Compound, Symmetry, Case, Method, Remark, net reaction energy per atom removed [eV]
NiCl2(10-14) slab, -, "reaction Ni* + 2 Cl* + 2 NH3(g) → Ni vacancy + NiCl2(NH3)2(g) at a top Ni atom (originally bonded to 5 Cl), 1.44 nm² surface cell", r2SCAN+rVV10, not checked against measurements; another spin state is close in energy, 0.94
clean In2O3(111) slab with the bixbyite structure, -, "reaction In* + 3 HCl(g) + 2 PMe3(g) → In vacancy holding 3 H + InCl3(PMe3)2(g) at a top In atom (originally bonded to 5 O), 1.78 nm² surface cell", ωB97M-V//r2SCAN+rVV10, not checked against measurements, -3.79
GaF3(01-12) at its fivefold site, -, "reaction Ga* + 3 F* + 2 HNMe2(g) → Ga vacancy + GaF(NMe2)2(g) + 2 HF(g) at a top Ga atom (originally bonded to 5 F), 2.01 nm² surface cell", RPBE//r2SCAN+rVV10, r2SCAN+rVV10 missed its lab check on which materials etch, 3.26
non-crystalline Al2O3 with 7.2 F atoms per square nanometre, -, "reaction Al* + 3 F* + 2 CH4(g) → Al vacancy + AlF(CH3)2(g) + 2 HF(g) at a top Al atom (originally bonded to 2 O and 2 F), 1.11 nm² surface cell", r2SCAN+rVV10, "this method missed its lab check on which materials etch; one patch of a glass that a learned potential made; the surface is metastable, as it has a lower form", 7.12
non-crystalline HfO2 with 6.7 F atoms per square nanometre, -, "reaction Hf* + 4 F* + SiH4(g) → Hf vacancy + HfHF3(g) + SiH3F(g) at a top Hf atom (originally bonded to 5 F and 1 O), 1.19 nm² surface cell", RPBE//r2SCAN+rVV10, "r2SCAN+rVV10 missed its lab check on which materials etch; one patch of a glass that a learned potential made; the surface is metastable, as it has a lower form", 2.53
bulk crystalline InF3, R-3c, etch reaction InF3(s) + CH4(g) → InF2(CH3)(g) + HF(g), rev-vdW-DF2//r2SCAN+rVV10, only r2SCAN+rVV10 has a lab check's verdict, 3.27
bulk crystalline AlF3, R-3c, etch reaction AlF3(s) + HNMe2(g) → AlF2(NMe2)(g) + HF(g), rev-vdW-DF2//r2SCAN+rVV10, only r2SCAN+rVV10 has a lab check's verdict, 3.67
fluorinated (-111) facet of m-ZrO2 carrying 18.0 F per square nanometre, -, "reaction Zr* + 4 F* + 4 H2(g) → Zr vacancy + ZrH4(g) + 4 HF(g) at a top Zr atom (originally bonded to already come out onto the surface, 6.4 Å from its site, and has 6 F), rebuilt surface geometry, in-plane cell area 1.33 nm²", ωB97M-V//r2SCAN+rVV10, "r2SCAN+rVV10 missed its lab check on which materials etch; the surface has many rebuilt forms, and lower ones may exist; the surface is metastable, as it has a lower form", 11.71
YF3(010) slab, -, "reaction Y* + 3 F* + C2H6(g) → Y vacancy + YF2(C2H5)(g) + HF(g) at a top Y atom (originally bonded to 8 F), 1.66 nm² surface cell", RPBE//r2SCAN+rVV10, r2SCAN+rVV10 missed its lab check on which materials etch, 6.20
bare Cu2O(111), -, "reaction Cu* + HCOOH(g) → Cu vacancy holding 1 H + Cu(HCOO)(g) at a top Cu atom (originally bonded to 1 O), 1.24 nm² cell", r2SCAN+rVV10, this method missed its lab check on which materials etch; its electronic state is in doubt, 2.36
(100) surface of β-ZrF4, -, "reaction Zr* + 4 F* + SiI4(g) → Zr vacancy + ZrF3I(g) + SiFI3(g) at a top Zr atom (originally bonded to 6 F), 1.54 nm² surface cell", r2SCAN+rVV10, this method missed its lab check on which materials etch, 3.18
NiF2(110) slab, -, "reaction Ni* + 2 F* + Sn(acac)2(g) → Ni vacancy + NiF(acac)(g) + SnF(acac)(g) at a top Ni atom (originally bonded to 5 F), 1.20 nm² surface cell", HSE06-D3(BJ)//r2SCAN+rVV10, r2SCAN+rVV10 missed its lab check on which materials etch, 4.10